Na₂Nb₂(P₂O₇)₃ (space group No. 176), (0001) facet, top layer a half-occupied layer of Na, then Nb; r2SCAN meta-GGA; outer atoms move out from slab middle (Na): -0.24 Å
Ba₂B₂O₅ (space group No. 14), (100) facet, top layer O, then Ba and O; r2SCAN meta-GGA; outer atoms move out from slab middle (O): -0.36 Å
RbGaCr₂O₈ (space group No. 12), (100) facet, top layer O, then O; r2SCAN meta-GGA; outer atoms move out from slab middle (O): 0.18 Å
Ag2SbBS4 (space group Pmn21), (110) surface, ending in Sb over S; r2SCAN meta-GGA; outer atoms move out from slab middle (Sb): -0.18 Å